Simulation summary

crystal; symmetry; case; theory; remark; result
ordered W0.5Mo0.5Si2; Cmmm; -; DFT (PBE); doubtful; electronic density of states near the Fermi level (within about 0.2 eV) 0.087 states/eV per atom
SbGaSe2Te; Cm; -; optB88-vdW; -; electronic density of states near the Fermi level (within about 0.2 eV) 0.145 states/eV per atom
C11b Cr2Al; -; -; DFT (r2SCAN); -; "electronic density of states near the Fermi level (within about 0.2 eV) 0.779 states/eV per atom; mean magnitude of the group velocity on the Fermi surface 2.993 10⁵ m/s"
FeB-type TiSi; Pnma; +1.2% isotropic strain within the (100) plane; DFT (PBE); -; "electronic density of states near the Fermi level (within about 0.2 eV) 0.318 states/eV per atom; strain energy 3.106 meV/atom; mean in-plane stress (negative in compression) 3.255 GPa"
Ni-Au-Cu-Sn compound Ni4AuCuSn2; R-3m; -; PW91; -; electronic density of states near the Fermi level (within about 0.2 eV) 0.558 states/eV per atom
C3Si5; R3m; -; DFT (PBE); -; electronic density of states near the Fermi level (within about 0.2 eV) 0.171 states/eV per atom
AgCu2Ge (silver copper germanide); Pm; -; DFT (PBE); -; electronic density of states near the Fermi level (within about 0.2 eV) 0.283 states/eV per atom
WMoGe2Si2; Cm; +2.4% biaxial strain in the (010) plane, other dimensions held; DFT (r2SCAN); -; "electronic density of states near the Fermi level (within about 0.2 eV) 0.134 states/eV per atom; strain energy 24.23 meV/atom; mean in-plane stress (negative in compression) 10.81 GPa"
W7Ta; C2/m; -; DFT-LDA; -; electronic density of states near the Fermi level (within about 0.2 eV) 0.398 states/eV per atom
La2NiSnO6 (lanthanum nickel tin oxide); P4/mmm; fixed La2NiGeO6 cell; DFT (PBEsol); -; "electronic density of states near the Fermi level (within about 0.2 eV) 0.160 states/eV per atom; spin polarisation near the Fermi level 9.15 %"
HfTi3Si4; Pmm2; -; PW91; -; electronic density of states near the Fermi level (within about 0.2 eV) 0.515 states/eV per atom
Mn-Sn compound Mn3Sn; P63/mmc; +1.6% isotropic strain within the (0001) plane; DFT (r2SCAN); doubtful; "electronic density of states near the Fermi level (within about 0.2 eV) 0.916 states/eV per atom; spin polarisation near the Fermi level -21.49 %"
Ti2SiGe; Pmmm; -; DFT (r2SCAN); -; electronic density of states near the Fermi level (within about 0.2 eV) 0.533 states/eV per atom
TiTaC2 (titanium tantalum carbide); P4/mmm; -; DFT-LDA; -; "electronic density of states near the Fermi level (within about 0.2 eV) 0.305 states/eV per atom; mean magnitude of the group velocity on the Fermi surface 6.799 10⁵ m/s"
La-V-Zn compound LaVZn2; P4/mmm; -; DFT (r2SCAN); "not the ground state; doubtful"; electronic density of states near the Fermi level (within about 0.2 eV) 0.679 states/eV per atom
LaCo2Ge2 (lanthanum cobalt germanide); I4/mmm; -; WC; -; electronic density of states near the Fermi level (within about 0.2 eV) 0.909 states/eV per atom
Ca2SbTaO6; P4/mmm; -; DFT (PBE); -; electronic density of states near the Fermi level (within about 0.2 eV) 0.148 states/eV per atom
Ni2SeTe; P-3m1; -; DFT (PBE); doubtful; electronic density of states near the Fermi level (within about 0.2 eV) 0.599 states/eV per atom
CoGe (cobalt germanide); P63/mmc; -; DFT (PBEsol); -; "electronic density of states near the Fermi level (within about 0.2 eV) 0.553 states/eV per atom; mean magnitude of the group velocity on the Fermi surface 4.998 10⁵ m/s; GH 54.02 GPa; Young's modulus E in the Hill approximation 147.0 GPa; relative total energy (P213 phase taken as zero) 72.32 meV/atom"
CaPbSn2Se6; P4/mmm; -; DFT-LDA; -; electronic density of states near the Fermi level (within about 0.2 eV) 0.435 states/eV per atom
CuInO2 (copper indium oxide); P3m1; -; PW91; -; "electronic density of states near the Fermi level (within about 0.2 eV) 0.442 states/eV per atom; mean magnitude of the group velocity on the Fermi surface 1.887 10⁵ m/s"
HfTe2; -; sheet, +2% biaxial strain in its plane; DFT (PBE); doubtful; electronic density of states near the Fermi level (within about 0.2 eV) 0.160 states/eV per atom
Ba2PdO3 (barium palladium oxide); Immm; -; rVV10; -; electronic density of states near the Fermi level (within about 0.2 eV) 0.128 states/eV per atom
Ti2CN; R-3m; -; DFT (PBE); -; "electronic density of states near the Fermi level (within about 0.2 eV) 0.339 states/eV per atom; mean magnitude of the group velocity on the Fermi surface 5.894 10⁵ m/s"